Computed values

1. Pb₂BiNbO₆ (P4/mmm): optB86b-vdW DOS near EF (about ±0.2 eV) 0.193 states/eV per atom